Simulation summary

* gaseous InH2(NH2), name: amidodihydridoindium: ωB97M-V//ωB97X-D3(BJ) ΔE_relax (cation, neutral geometry → cation geometry) -0.65 eV
* gaseous Rh(EtCp)(CO)2, name: dicarbonyl(ethylcyclopentadienyl)rhodium: ωB97M-V//ωB97X-D3(BJ) ΔE_relax (cation, neutral geometry → cation geometry) -0.37 eV
* gaseous Mo(C6H6)(CO), name: (benzene)(carbonyl)molybdenum: ωB97M-V//ωB97X-D3(BJ) ΔE_relax (cation, neutral geometry → cation geometry) -0.20 eV, anion relaxation energy (E_relaxed − E_neutral geometry) -0.14 eV
* gaseous MoEtCl, name: chloro(ethyl)molybdenum: ωB97M-V//ωB97X-D3(BJ) ΔE_relax (cation, neutral geometry → cation geometry) -0.19 eV, energy of the relaxed, rearranged anion relative to the anion at the neutral geometry -0.33 eV
* gaseous TeF5, name: tellurium pentafluoride: ωB97M-V//ωB97X-D3(BJ) ΔE_relax (cation, neutral geometry → cation geometry) -1.28 eV, anion relaxation energy (E_relaxed − E_neutral geometry) -1.02 eV
* gaseous SeH(OiPr), name: hydrido(isopropoxo)selenium: ωB97M-V//ωB97X-D3(BJ) (remark: the ion is at best metastable) ΔE_relax (cation, neutral geometry → cation geometry) -0.63 eV
* gaseous GeMe2Cl, name: chlorodimethylgermanium: ωB97M-V//ωB97X-D3(BJ) ΔE_relax (cation, neutral geometry → cation geometry) -1.10 eV, anion relaxation energy (E_relaxed − E_neutral geometry) -0.81 eV
* gaseous RuHF, name: fluorohydridoruthenium: ωB97M-V//ωB97X-D3(BJ) (remark: a ground state's spin is unsure) ΔE_relax (cation, neutral geometry → cation geometry) -1.13 eV, anion relaxation energy (E_relaxed − E_neutral geometry) -0.13 eV
* gaseous W(CO)4(NH3), name: amminetetracarbonyltungsten: ωB97M-V//ωB97X-D3(BJ) ΔE_relax (cation, neutral geometry → cation geometry) -0.25 eV, anion relaxation energy (E_relaxed − E_neutral geometry) -0.21 eV
* gaseous Ga(NH2), name: amidogallium: ωB97M-V//ωB97X-D3(BJ) ΔE_relax (cation, neutral geometry → cation geometry) -0.60 eV
* gaseous BiF5, name: bismuth pentafluoride: ωB97M-V//ωB97X-D3(BJ) ΔE_relax (cation, neutral geometry → cation geometry) -1.46 eV, anion relaxation energy (E_relaxed − E_neutral geometry) -0.85 eV
* gaseous W(NtBu)(NMe2)2, name: (tert-butylimido)bis(dimethylamido)tungsten: ωB97M-V//ωB97X-D3(BJ) ΔE_relax (cation, neutral geometry → cation geometry) -0.07 eV
* gaseous pyrazole: ωB97M-V//ωB97X-D3(BJ) ΔE_relax (cation, neutral geometry → cation geometry) -0.26 eV
* gaseous c-C3H6, name: cyclopropane: ωB97M-V//ωB97X-D3(BJ) ΔE_relax (cation, neutral geometry → cation geometry) -1.06 eV
* gaseous MoCl5(SMe), name: pentachloro(methanethiolato)molybdenum: ωB97M-V//ωB97X-D3(BJ) (remark: spin-contaminated) ΔE_relax (cation, neutral geometry → rearranged cation geometry) -1.47 eV, anion relaxation energy (E_relaxed − E_neutral geometry) -0.93 eV
* gaseous TiF2(NH3), name: amminedifluorotitanium: ωB97M-V//ωB97X-D3(BJ) ΔE_relax (cation, neutral geometry → cation geometry) -0.29 eV
* gaseous C2F3Br, name: bromotrifluoroethylene: ωB97M-V//ωB97X-D3(BJ) ΔE_relax (cation, neutral geometry → cation geometry) -0.42 eV
* gaseous VCl3(NHMe), name: trichloro(methylamido)vanadium: ωB97M-V//ωB97X-D3(BJ) (remark: the ion is at best metastable) ΔE_relax (cation, neutral geometry → cation geometry) -0.27 eV
* gaseous PH2I, name: iodophosphine: ωB97M-V//ωB97X-D3(BJ) ΔE_relax (cation, neutral geometry → cation geometry) -0.15 eV, anion relaxation energy (E_relaxed − E_neutral geometry) -1.11 eV
* gaseous Al(OAc)3, name: tris(acetato)aluminium: ωB97M-V//ωB97X-D3(BJ) ΔE_relax (cation, neutral geometry → rearranged cation geometry) -1.43 eV
* gaseous GaH3(SMe2), name: (dimethyl sulfide)trihydridogallium: ωB97M-V//ωB97X-D3(BJ) (remark: DFT may falsely share the charge between the ion's pieces) energy change of the cation on relaxation from the neutral geometry (cation consists of weakly bound fragments) -1.14 eV
* gaseous Ti(O)H, name: hydridooxotitanium: ωB97M-V//ωB97X-D3(BJ) ΔE_relax (cation, neutral geometry → cation geometry) -0.51 eV, anion relaxation energy (E_relaxed − E_neutral geometry) -0.06 eV
* gaseous ClF2, name: chlorine difluoride: ωB97M-V//ωB97X-D3(BJ) ΔE_relax (cation, neutral geometry → cation geometry) -2.05 eV, anion relaxation energy (E_relaxed − E_neutral geometry) -1.15 eV
* gaseous AsCl2(NCO), name: dichloro(isocyanato)arsine: ωB97M-V//ωB97X-D3(BJ) ΔE_relax (cation, neutral geometry → cation geometry) -0.79 eV, anion relaxation energy (E_relaxed − E_neutral geometry) -1.80 eV
* gaseous GaH(OEt), name: ethoxohydridogallium: ωB97M-V//ωB97X-D3(BJ) ΔE_relax (cation, neutral geometry → cation geometry) -1.18 eV, anion relaxation energy (E_relaxed − E_neutral geometry) -0.48 eV
* gaseous BOBr, name: bromooxoboron: ωB97M-V//ωB97X-D3(BJ) ΔE_relax (cation, neutral geometry → cation geometry) -0.11 eV
* gaseous SnCl3, name: tin trichloride: ωB97M-V//ωB97X-D3(BJ) ΔE_relax (cation, neutral geometry → cation geometry) -0.99 eV, anion relaxation energy (E_relaxed − E_neutral geometry) -0.77 eV
* gaseous BF(OH), name: fluoro(hydroxo)boron: ωB97M-V//ωB97X-D3(BJ) ΔE_relax (cation, neutral geometry → cation geometry) -1.71 eV, anion relaxation energy (E_relaxed − E_neutral geometry) -0.29 eV
* gaseous B(GeH3)Cl2, name: dichloro(germyl)borane: ωB97M-V//ωB97X-D3(BJ) ΔE_relax (cation, neutral geometry → cation geometry) -0.88 eV, anion relaxation energy (E_relaxed − E_neutral geometry) -0.37 eV
* gaseous Nb(O)Me3, name: trimethyloxoniobium: ωB97M-V//ωB97X-D3(BJ) ΔE_relax (cation, neutral geometry → cation geometry) -0.84 eV, anion relaxation energy (E_relaxed − E_neutral geometry) -0.57 eV
* gaseous Ge(NMe2)3, name: tris(dimethylamido)germanium: ωB97M-V//ωB97X-D3(BJ) ΔE_relax (cation, neutral geometry → cation geometry) -0.98 eV, anion relaxation energy (E_relaxed − E_neutral geometry) -0.91 eV
* gaseous BCl(OH)2, name: chlorodihydroxyborane: ωB97M-V//ωB97X-D3(BJ) ΔE_relax (cation, neutral geometry → cation geometry) -0.62 eV